| formula | symmetry | method | result |
|---|---|---|---|
| Mg2Pd5Zn3 | Pmmm | DFT (PBEsol) | volume 14.4 Å³/atom |
| AuAlSe$_2$ | Ibam, #72 | r2SCAN+D4 | electron effective mass 0.34 m_e |